Bi1 K1 S1 Te1 in R3m / GGA-PBEsol (remark: without LO-TO splitting) / top zone-centre optical mode: 205 cm-1
Mo1 Ru2 Ti3 in P4/mmm / PET-OMat-S (machine-learned potential) (remark: without LO-TO splitting) / top zone-centre optical mode: 332 cm-1